First-principles data

| compound | symmetry | functional | remark | ΔE_mix vs. P-1 Te2O3F2 and P-1 Te2O3Cl2 [meV atom⁻¹] |
|---|---|---|---|---|
| Te4O6ClF3 | P1 | HSE06+D3 | doubtful: the cell and its end members may not have kept one structure | 16.16 |